With r²SCAN-D4//ωB97X-D3(BJ), we obtain for the reactant complex (RC) of the oxidative addition Mo(CO)₅(g) + H₂O(g) → MoH(OH)(CO)₅(g) (singlet state) (remark: not checked against measurements) an enthalpy at 298 K relative to the separated reactants of -80.5 kJ/mol. Calculations on the reactant complex of the gas-phase reaction HfCpCl3 + C6H5OH → Hf(OC6H5)Cl3 + CpH (singlet; second reactant: a molecular model of a phenolic hydroxyl; surface modeled: an oxidised carbon mask, or a resist) with PBE0-D3(BJ)//ωB97X-D3(BJ) (remark: not checked against measurements) yield an enthalpy at 298 K relative to the separated reactants of -32.4 kJ/mol. With r²SCAN-D4//ωB97X-D3(BJ), we obtain for the reactant complex of the gas-phase oxidative addition IrCl(CO)2 + SiH2Cl2 → IrH(SiHCl2)Cl(CO)2 (singlet) (remark: not checked against measurements) an enthalpy at 298 K relative to the separated reactants of -59.6 kJ/mol. Calculations on the product complex of the gas-phase silylation Ir(Me-amd)(CO)2 + SiH4 → Ir(SiH3)(CO)2 + HMe-amd (singlet; HMe-amd: N,N'-dimethylacetamidine, Me-amd: N,N'-dimethylacetamidinate) with ωB97M-V//ωB97X-D3(BJ) (remark: not checked against measurements) yield an enthalpy at 298 K relative to the separated reactants of -63.7 kJ/mol. With r²SCAN-D4//ωB97X-D3(BJ), we obtain for the product complex of the gas-phase protolysis Hf(CH3O)4 + HCl → Hf(CH3O)3Cl + CH3OH (singlet) (remark: not checked against measurements) an enthalpy at 298 K relative to the separated reactants of -97.7 kJ/mol. With ωB97M-V//ωB97X-D3(BJ), we obtain for the gas-phase MoO₂Br₂···SiF(OSiH₃)₃ prereaction complex leading to MoO(OSi(OSiH₃)₃)Br₂F (singlet; second reactant: a molecular model of a fluoride; surface modeled: silica) (remark: not checked against measurements) an enthalpy at 298 K relative to the separated reactants of -30.3 kJ/mol. Calculations on the reactant complex of the gas-phase addition MoO2(acac)2 + HCl → MoO(acac)2(OH)Cl (singlet; acac: acetylacetonate) with PBE0-D3(BJ)//ωB97X-D3(BJ) (remark: not checked against measurements) yield an enthalpy at 298 K relative to the separated reactants of -34.2 kJ/mol. Calculations on the product complex (PC) for the ligand exchange WCl₆(g) + AlH(CH₃)₂(g) → WHCl₅(g) + Al(CH₃)₂Cl(g) (singlet state) with r²SCAN-D4//ωB97X-D3(BJ) (remark: not checked against measurements) yield an enthalpy at 298 K relative to the separated reactants of -133.4 kJ/mol.